First-principles data

r2SCAN meta-GGA predicts that an O atom (bonded to 1 In, 1 Ga and 1 Zn; to 2 In, 1 Ga and 1 Zn without the defect; 3.01 Å from the defect) at interstitial H (charge +1; as a hydroxyl; nearest metals Ga at 2.4 Å, Zn at 2.5 Å, In at 2.9 Å, Zn at 2.9 Å and Zn at 3.0 Å) in low-density amorphous structure of InGaZnO4 at 5.24 grams per cubic centimetre (remark: such values missed their lab check; a learned potential made the glass; includes a lasting rearrangement of the glass) has a ¹⁷O C_Q of 2.97 MHz and a ηQ of 0.81.